Within r2SCAN ΔSCF on HSE06 geometries, an O atom (bonded to 3 Hf at 2.05 to 2.30 Å; 2.6 Å from the defect's centre; 1.7 Å into the amorphous HfO2 from the interface) at an O vacancy (charge +2; 1.1 Å into the amorphous HfO2 from the interface) in a stack of amorphous HfO2 film on amorphous InGa3Zn2O8 (remark: atoms' shifts narrowly missed their lab check; one small model of the interface; includes a wider rearrangement of the stack) is found to have a defect-induced shift in the O 1s binding energy of the same atom of 0.64 eV.
An O atom (neighbours In at 2.14 Å (which has 5 O), In at 2.16 Å (5 O), In at 2.21 Å (5 O), In at 2.23 Å (6 O); 2.68 Å from the defect) at an O vacancy holding one H (charge +1; as H on metal; the missing O was bonded to 4 In; nearest metals In at 2.1 Å, In at 2.2 Å, In at 2.3 Å, In at 2.8 Å and In at 3.8 Å) in amorphous In-Ga-Zn-O (In:Ga:Zn = 4:1:1) was studied in LAK ΔSCF on r2SCAN geometries (remark: not checked against measurements; a learned potential made the glass; without the cell's charged background, about 0.2 eV higher per unit of positive charge), where its O 1s core-level shift (CLS) from the mean O binding energy in the pristine film equals 0.33 eV.
A complex of a nitrogen atom occupying an oxygen lattice site and a hafnium atom occupying an yttrium lattice site (N_O–Hf_Y) in cubic yttrium oxide [No. 206] (charge 0, on the Y site with 6 O at 2.25 to 2.33 Å, atom: O with 1 Hf at 2.12 Å and 3 Y at 2.33 to 2.38 Å, 2.1 Å from the defect) was studied in PBEsol ΔSCF on r2SCAN geometries (remark: such values missed their lab check), where its O 1s binding energy shift with respect to the pristine bulk equals 0.19 eV.
Within r2SCAN ΔSCF, an O atom (neighbours Ga at 1.81 Å (which has 4 O), Zn at 1.93 Å (4 O), Zn at 1.95 Å (4 O)) in amorphous ternary oxide containing gallium and zinc in a mole ratio of 2 to 1 (undefected host, quenched structure no. 7) (remark: not checked against measurements; a learned potential made the glass) is found to have an O 1s core-level shift (CLS) from the mean O binding energy in the pristine film of -0.93 eV.
Within r2SCAN ΔSCF on r2SCAN+rVV10 geometries, an O atom (in CH3O; bonded to C, and to Ge of the surface) of the adsorbed product of the step MeOH → OMe* + H* (MeOH dissociates at a bond to H) on clean Ge(100)-p(2×2) surface with asymmetric dimers (surface concentration Γ = 0.78 nm⁻²) (remark: not checked against measurements; the product may have lower forms) is found to have an O 1s BE shift from O bonded to H and C in methanol vapor of -3.31 eV, an initial-state part of the O 1s shift (relative to O bonded to H and C in gaseous MeOH) of 0.23 eV and a final-state (screening) part of the O 1s shift (relative to O bonded to H and C in gaseous MeOH) of -3.54 eV.
An O atom (bonded to 1 Ti at 1.98 Å and 2 Hf at 2.02 to 2.06 Å; 4.1 Å from the defect's centre; 2.0 Å into the amorphous HfO2 from the electrode's outer plane) at O on C's site (2.0 Å into the electrode from the electrode's outer plane) in a stack of amorphous HfO2 layer between (001)-oriented Ti3AlC electrodes was studied in PBEsol ΔSCF on r2SCAN geometries (remark: atoms' shifts narrowly missed their lab check; one small model of the interface; the stack's own moments are left out), where its defect-induced shift in the O 1s binding energy of the same atom equals 0.08 eV, its O 1s initial-state shift referenced to the same atom without the defect equals 0.11 eV and its final-state contribution to the O 1s core-level shift relative to the same atom without the defect equals -0.03 eV.
An O atom (bonded to 2 Si at 1.61 Å with an angle of 140°; 3.8 Å from the defect's centre; 3.5 Å into the amorphous SiO2 from the interface) at a Si dangling bond (backed by three Si, a centre of the Pb family) with added F (charge 0; 0.3 Å into the Si0.75Ge0.25 from the interface) in a stack of SiO2 on Si0.75Ge0.25(110) strained to Si was studied in HSE06 ΔSCF (remark: atoms' shifts narrowly missed their lab check; one small model of the interface), where its O 1s core-electron binding energy shift (ΔCEBE), zeroed at the interior average of the amorphous SiO2 film without the defect equals -0.25 eV.
An O atom (neighbours Ga at 1.86 Å (which has 5 O), Zn at 1.89 Å (5 O), Zn at 1.90 Å (4 O); 3.94 Å from the defect) at an O vacancy (charge +2; the missing O was bonded to 3 In and 1 Zn; nearest metals Zn at 2.0 Å, In at 2.2 Å, In at 2.6 Å, Zn at 2.8 Å and In at 3.2 Å) in amorphous In-Ga-Zn oxide (In:Ga:Zn = 2:1:2) was studied in HSE06 ΔSCF on r2SCAN geometries (remark: not checked against measurements; a learned potential made the glass; without the cell's charged background, about 0.2 eV higher per unit of positive charge), where its O 1s core-level shift (CLS) from the mean O binding energy in the pristine film equals -0.41 eV.
Within HSE06 ΔSCF, an O atom (bonded to 3 Hf at 1.98 to 2.27 Å; 3.7 Å from the defect's centre; 2.1 Å into the amorphous HfO2 from the interface) at an O vacancy (charge +2; 2.7 Å into the amorphous HfO2 from the interface) in a stack of HfO2 on Si(001) (remark: atoms' shifts narrowly missed their lab check; one small model of the interface; includes a wider rearrangement of the stack; atoms move off their sites) is found to have a defect-induced shift in the O 1s binding energy of the same atom of 0.62 eV.
An O atom (bonded to 2 Si at 1.64 to 1.65 Å with an angle of 127°; 2.8 Å from the defect's centre; 1.9 Å into the amorphous SiO2 from the interface) at a Si dangling bond (backed by three Si) with added OH (charge 0; 0.1 Å into the Si from the interface) in a stack of nitrided Si(001)/SiO2 stack was studied in PBEsol ΔSCF on HSE06 geometries (remark: atoms' shifts narrowly missed their lab check; one small model of the interface), where its defect-induced shift in the O 1s binding energy of the same atom equals 0.33 eV, its O 1s initial-state shift referenced to the same atom without the defect equals 0.41 eV and its final-state contribution to the O 1s core-level shift relative to the same atom without the defect equals -0.08 eV.
Within PBEsol ΔSCF on HSE06 geometries, an O atom (bonded to 1 Ti at 1.74 Å, 1 Al at 1.97 Å and 1 In at 2.44 Å; bonded to the added Ti; 0.7 Å into the amorphous In3GaZn2O8 from the interface) at Ti on In's site with added H (charge +2; 1.9 Å into the amorphous In3GaZn2O8 from the interface) in a stack of amorphous Al2O3 film on amorphous In3GaZn2O8 (remark: atoms' shifts narrowly missed their lab check; one small model of the interface) is found to have an O 1s core-electron binding energy shift (ΔCEBE), zeroed at the interior average of the amorphous In3GaZn2O8 film without the defect of 0.47 eV, an initial-state contribution to the O 1s core-level shift relative to the mean line position inside defect-free amorphous In3GaZn2O8 of 0.34 eV and a ΔBE(O 1s), final-state component, w.r.t. avg. BE inside defect-free a-In3GaZn2O8 of 0.13 eV.
Within r2SCAN ΔSCF, Y on Hf's site next to interstitial H in HfZrO4 [Pc] (polar orthorhombic phase, Hf and Zr in alternate (001) planes, charge 0, atom: O with 1 Zr at 2.06 Å, 1 Hf at 2.09 Å and 1 Y at 2.15 Å, 2.1 Å from the defect) (remark: such values missed their lab check) is found to have an oxygen 1s core-electron binding energy minus its value at the same site in the defect-free lattice of -0.24 eV, an O 1s core-level shift with respect to the site-averaged pristine bulk value of -0.46 eV, an O 1s BE shift due to initial-state effects, relative to the same lattice site in the pristine bulk of -0.28 eV and a final-state term of the O 1s CLS (referenced to the equivalent site in the defect-free bulk) of 0.04 eV.
Within PBEsol ΔSCF on r2SCAN+rVV10 geometries, an O atom (in CO; bonded to C; accepting an H bond from N) of reacted CO (turned into CH2NO (with NH2 from the slab, on Si)) on a-Si2N2O carrying 1.7 NH2, 3.4 OH and 3.4 NH groups per square nanometre (surface concentration Γ = 0.85 nm⁻²) (remark: not checked against measurements; one small patch, and a learned potential made the glass; the surface is metastable, as it has a lower form; other products may be lower) is found to have an O 1s binding energy shift relative to O bonded to C in gas-phase CO of -6.46 eV.
Within PBEsol ΔSCF on HSE06 geometries, an O atom (bonded to 1 Si at 1.60 Å and 1 Hf at 2.05 Å with an angle of 99°; 4.5 Å from the defect's centre; 0.9 Å into the amorphous SiO2 from the interface) at an O vacancy (charge -2; 0.4 Å into the orthorhombic Hf0.5Zr0.5O2 from the interface) in a stack of orthorhombic Hf0.5Zr0.5O2(100) slab supported on non-crystalline SiO2 (remark: atoms' shifts narrowly missed their lab check; one small model of the interface; the alloy is an ordered stand-in) is found to have a defect-induced shift in the O 1s binding energy of the same atom of -0.52 eV, an O 1s initial-state shift referenced to the same atom without the defect of -0.54 eV and a final-state contribution to the O 1s core-level shift relative to the same atom without the defect of 0.02 eV.
Within HSE06 ΔSCF on r2SCAN geometries, Si on Hf's site next to Zr on Hf's site in monoclinic HfO2 [P21/c] (charge 0, atom: O with 1 Si at 1.70 Å, 1 Zr at 2.37 Å and 2 Hf at 2.43 to 2.77 Å, 1.7 Å from the defect) (remark: such values missed their lab check) is found to have an oxygen 1s core-electron binding energy minus its value at the same site in the defect-free lattice of 0.28 eV and an O 1s core-level shift with respect to the site-averaged pristine bulk value of 0.54 eV.
Within HSE06 ΔSCF on r2SCAN geometries, an O atom (neighbours Ga at 1.94 Å (which has 5 O), Ga at 1.98 Å (5 O), Zn at 1.99 Å (4 O), Zn at 2.48 Å (4 O); 2.53 Å from the defect) at an O vacancy (charge 0; the missing O was bonded to 1 In and 2 Zn; nearest metals Zn at 1.6 Å, In at 1.6 Å, Zn at 1.9 Å, Ga at 3.4 Å and Ga at 3.6 Å) in amorphous In-Ga-Zn-O (In:Ga:Zn = 1:2:1) (remark: not checked against measurements; a learned potential made the glass) is found to have an O 1s core-level shift (CLS) from the mean O binding energy in the pristine film of -0.26 eV.